Computed values

1. Yb<sub>7</sub>Ni<sub>4</sub>InGe<sub>12</sub> (P4/m, no. 83): r²SCAN Bader volume averaged over Yb sites 15.8 Å^3, Bader volume averaged over Ni sites 14.2 Å^3, Bader volume averaged over In sites 26.9 Å^3, Bader volume averaged over Ge sites 21.1 Å^3
2. Ba<sub>2</sub>PtSb<sub>2</sub> (C2/m, no. 12): r2SCAN+rVV10 unscreened intraband plasma energy 2.15 eV, minimum unscreened plasma energy over polarizations 0.87 eV, lowest plasmon energy 11.36 eV, solar absorptance of an opaque sample 60 %, visible light transmission (VLT) through a 10 nm film 39 %, width of the energy range where the principal components of Re ε differ in sign 0.16 eV
3. hexagonal BaTiS3 (P63/mmc): r²SCAN unscreened plasma frequency 0.49 eV, √⟨v_F²⟩ 2.13 ×10⁵ m/s, ρλ 475 ×10⁻¹⁶ Ω m², minimum plasma energy ħω_p 0.47 eV, ω<sub>p</sub>,max 0.53 eV, figure of merit ρλ along the optimal transport axis 437 ×10⁻¹⁶ Ω m²
4. SrNpTiO₆ (P-31c, trigonal): r2SCAN+U Np spin moment magnitude (with SOC) 0.96 μB, net spin moment μ<sub>S</sub> from a spin-orbit calculation 0.94 μB per formula unit